HSEsol predicts that tetragonal PdCs₂BrCl₄ (space group P4/mmm, #123) has a volumetric mass density of 3.63 g/cm^3. r2SCAN+U predicts that Ca2VO4 (space group Pnma) has a volumetric mass density of 3.19 g/cm^3 and an energy relative to competing phases of 2 meV/atom. DFT (r2SCAN) predicts that La2AgAl2Si (space group C2/m) has a volumetric mass density of 5.98 g/cm^3, an atomisation energy per atom of 4.24 eV/atom and a DOS(EF) of 0.542 per eV per atom. DFT (r2SCAN) predicts that tetragonal Pb₅Mg (space group P4/mmm, #123) (nonmagnetic calculation) has a volumetric mass density of 9.97 g/cm^3, an atomisation energy per atom of 2.65 eV/atom and a DOS(EF) of 0.47 per eV per atom. DFT-PBE gives hexagonal Sn₃La₅Br (space group P6₃/mcm, #193) a volumetric mass density of 6.55 g/cm^3, an energy relative to competing phases of -55 meV/atom, an atomisation energy per atom of 4.54 eV/atom and a DOS(EF) of 0.82 per eV per atom. r2SCAN+rVV10 predicts that hexagonal Bi₂FeY₆ (space group P-62m, #189) has a volumetric mass density of 6.63 g/cm^3, an energy relative to competing phases of 13 meV/atom, an atomisation energy per atom of 4.52 eV/atom and a DOS(EF) of 0.83 per eV per atom. r2SCAN+rVV10 predicts that rhombohedral InBaI₃ (space group R3c, #161) has a volumetric mass density of 4.25 g/cm^3, an energy relative to competing phases of 105 meV/atom and an atomisation energy per atom of 3.21 eV/atom. DFT (r2SCAN) gives orthorhombic Zn₃PdGd₆ (space group Immm, #71) a volumetric mass density of 8.03 g/cm^3, an energy relative to competing phases of 52 meV/atom, an atomisation energy per atom of 3.60 eV/atom and a DOS(EF) of 0.94 per eV per atom. DFT (r2SCAN) predicts that Ti2CN (space group I41/amd) has a volumetric mass density of 5.16 g/cm^3, an energy relative to competing phases of -22 meV/atom, an atomisation energy per atom of 6.95 eV/atom and a DOS(EF) of 0.31 per eV per atom. r2SCAN+U+rVV10 gives orthorhombic rubidium tetrachloroferrate(III) (RbFeCl₄) (space group Cmcm, #63) a volumetric mass density of 2.91 g/cm^3. DFT (r2SCAN) gives cubic SnIrZrLi (space group F-43m, #216) a volumetric mass density of 9.64 g/cm^3, an energy relative to competing phases of 394 meV/atom, an atomisation energy per atom of 4.87 eV/atom and a DOS(EF) of 0.46 per eV per atom. DFT (r2SCAN) predicts that monoclinic Mn₂CuF₆ (space group C2, #5) has a volumetric mass density of 4.35 g/cm^3 and an atomisation energy per atom of 4.25 eV/atom. DFT (r2SCAN) gives V4O5 (space group I4/m) a volumetric mass density of 5.26 g/cm^3, an energy relative to competing phases of 1 meV/atom and an atomisation energy per atom of 6.15 eV/atom. DFT (r2SCAN) predicts that tetragonal Zr₂U₂Ba₃O₁₃ (space group I4/mmm, #139) (nonmagnetic calculation) has a volumetric mass density of 7.20 g/cm^3 and an atomisation energy per atom of 6.68 eV/atom. DFT (r2SCAN) gives high-pressure clinoenstatite (magnesium metasilicate) a volumetric mass density of 3.30 g/cm^3, an energy relative to competing phases of 9 meV/atom and an atomisation energy per atom of 6.04 eV/atom. Experiment gives MgSiO3 (enstatite, Pbca) a density of 3.21 g/cm³ (specific gravity). DFT-PBE predicts that tetragonal AlTi₂ScGe (space group P4/nmm, #129) has a volumetric mass density of 4.50 g/cm^3, an energy relative to competing phases of 5 meV/atom, an atomisation energy per atom of 4.96 eV/atom and a DOS(EF) of 0.94 per eV per atom.